First-principles data

Formula	Space group	Case	Functional	Remark	Result
methylated a-SiO₂ representing SiOCH, with surface densities of 2.8 nm⁻² for Si-CH₃ and 1.4 nm⁻² for OH	-	HfCl4 adsorbed, 1.45 nm² supercell	HSE06-D3(BJ)//r2SCAN+rVV10	not checked against measurements; one patch of a glass that a learned potential made; the slab may have a lower form	adsorption energy for molecular (undissociated) adsorption, negative if favorable -1.08 eV
clean (110) surface of molybdenum	-	reaction [C4H4N]* + MoO2Cl2 → Cl* + [C4H4N]MoO2Cl* at a full inhibitor layer of pyrrole (bound by pyrrole → C4H4N* + ½ H2; 4.6 per nm²), 1.54 nm² surface unit cell, gas-phase pressure of 10 Pa	transition-state theory on optB88-vdW//r2SCAN+rVV10	not checked against measurements; from a constrained structure, not a true saddle; the adsorbed precursor is ionized, so this holds only at about one per cell; the product can fall back, so it assumes a further step that takes 1 s; with estimated vibrations	log10 of the site-normalized net reaction rate in s⁻¹ at 250 °C, with competing channels neglected -11.3; log10 of the site-normalized net reaction rate in s⁻¹ at 400 °C, with competing channels neglected -12.0; log10 of the site-normalized net reaction rate in s⁻¹ at 550 °C, with competing channels neglected -12.4
(Mg, Si) co-doped layered hexagonal AlN with 16.7% Mg and 16.7% Si on the cation sites, layers held flat	-	unstressed, disorder represented by a single Al₃₂Mg₈Si₈N₄₈ quasirandom cell	DFT (LDA)	not checked against measurements	a 3.290 Å; unit-cell parameter c 4.107 Å
pristine aluminum (111) substrate	-	surface Al atom (bonded to 7 Al, and to Cl and Hf of the adsorbate; 0.3 Å above the adsorbate-free surface's top heavy atom) beside intact adsorbed HfCl4, adsorbate coverage of 0.91 per nm²	r2SCAN ΔSCF on r2SCAN+rVV10 geometries	its lab check passed, but had no case like this	aluminum 2p3/2 electron binding energy below the Fermi level after calibration against a single experimental peak 73.13 eV; aluminum 2p3/2 core-electron binding energy shift (ΔCEBE) from the same level in the substrate 0.48 eV; initial-state component of the Al 2p3/2 binding energy shift with respect to the substrate line 0.47 eV; final-state contribution to the Al 2p3/2 core-level shift relative to the substrate peak 0.01 eV
unimolecular gas-phase decomposition of the rearranged MoHF₄ monocation to MoHF₃⁺ + F	-	-	ωB97M-V//ωB97X-D3(BJ)	not checked against measurements; spin-contaminated; lacks the spin-orbit correction	dissociation energy D_0 4.11 eV
nitrogen incorporated in place of oxygen in an amorphous oxide of In, Ga and Zn in the atomic ratio 1:3:2	-	O site originally coordinated by Ga (1.85 Å) and two In (2.09 and 2.09 Å)	hybrid DFT (HSE06)	a learned potential made the glass; not checked against measurements, and a related check on crystals missed; a single hole may be bound too weakly; one site in one model	effective two-electron correlation energy (U_eff) -0.19 eV
the aqueous reaction HF + Si(OH)2(NH2)(OSiH3) → SiF(OH)2(NH2) + SiH3(OH)	-	undissociated molecules at 1 mol/L in pure water, no explicit solvent	LC-ωPBE-D3(BJ)/SMD//B3LYP-D4	checked against only a few measurements; the continuum hydrates HF too weakly	Gibbs free energy of reaction at 25 °C -30.6 kJ/mol
MoOCl₄ on clean C54-TiSi₂(001)	-	coverage 0.64 per nm², reacted: split into MoCl2 (on Si and Ti), O (on Si and Ti) and 2 × Cl (on Ti), 1 Mo-O and 2 Mo-Cl bonds opened	r2SCAN+rVV10	not checked against measurements; the thin slab distorts; the surface is metastable, as it has a lower form; other products may be lower	reactive adsorption energy from the gas (negative if exothermic) -7.63 eV
θ-alumina	C2/m, no. 12	diffusion of aluminum-site gallium via aluminum vacancies, path: the lowest for long-range travel along one line, charge -3	hybrid DFT (HSE06)	not checked against measurements	migration energy barrier 2.65 eV
K/Ta co-substituted Sr₃Ti₂O₇ (Ruddlesden-Popper phase, 1 K replacing Sr and 1 Ta replacing Ti in 2 f.u.)	-	lowest arrangement found, stress-free, space group Amm2, the ideal Ruddlesden-Popper cell's axes a ≤ b	DFT (PBEsol)	not checked against measurements; the cell is polar, so this may be a frozen ferroelectric's response; its symmetry isn't settled; includes local shifts around the defects	P_ionic from formal oxidation states 3.5 μC/cm2
amorphous Ga2O3	-	Ga atom (bonded to 5 O; 2.53 Å from the defect) at an O vacancy holding one H (charge +1; as H on metal; the missing O was bonded to 3 Ga; nearest metals Ga at 1.7 Å, Ga at 2.5 Å, Ga at 2.6 Å, Ga at 3.6 Å and Ga at 3.6 Å)	HSE06 on r2SCAN geometries	such values missed their lab check; a learned potential made the glass; includes a lasting rearrangement of the glass	⁷¹Ga quadrupolar coupling constant C_Q 25.2 MHz
the gas-phase ion-pair formation e⁻ + GaFBr → GaBr⁺ + F⁻ + e⁻	-	-	CCSD(T)//ωB97X-D3(BJ)	not checked against measurements	thermodynamic threshold energy at 0 K 9.42 eV
transfer of one bromine atom from adsorbed Mo(NH₃)Br₂ to the Mo/N-terminated β-Mo₂N(001) surface to leave adsorbed Mo(NH₃)Br	-	-	r2SCAN+rVV10//rev-vdW-DF2	this method puts whole depositions too far uphill	ΔE_r (each adsorbed species calculated separately) 0.18 eV
pristine TiN(100) against an amorphous SiO₂ surface carrying 4.1 OH groups per nm²	-	initial uptake of bis(cyclopentadienyl)ruthenium after the inhibitor acetic acid (100 Pa; a full layer wherever it stays), partial pressure of the precursor: 10 Pa	transition-state theory on rev-vdW-DF2//r2SCAN+rVV10 (no better than guessing on published processes)	this method missed its lab check on sticking probabilities; first steps on ideal surfaces, not a film's selectivity; one patch of a glass that a learned potential made; the limits are for a further step that takes 1 s or no time; the slab has a lower form; this approach missed its lab check on selectivity; uptake on SiO2 may be too high; uptake on TiN(100) may be too low	lower-bound estimate of the decadic logarithm of the uptake-rate ratio of TiN(100) to SiO₂ at 150 °C -8.3; upper limit of log10 of the uptake rate on TiN(100) over that on SiO₂ at 150 °C -3.9
an O vacancy holding two H in amorphous In-Ga-Zn oxide (In:Ga:Zn = 1:1:2)	-	-	DD-PBE0	a learned potential made the glass; not checked against measurements; in r2SCAN it would probably ionise first at some sites	σ(E_a,min) over sites for a single metal-to-metal H hop, q = 0 0.39 eV; standard deviation σ over sites of the smallest single-jump barrier from two H on metal atoms to molecular H₂ in the 0 charge state 0.38 eV; s.d. among sites of the barrier for the easiest single hop taking two metal-bound hydrogen atoms to one metal-bound hydrogen atom and an OH group (defect charge 0) 0.47 eV
gas-phase reaction CH3CH2NHCH3 → CH3NH2 + C2H4	-	-	PBE0-D3(BJ)	-	transition-state imaginary frequency, given as a positive number 1033 cm^-1; d_TS(C-H), breaking bond 1.738 Å; d_TS(C-N), breaking bond 1.557 Å; nitrogen-hydrogen distance in the activated complex (bond being formed) 1.138 Å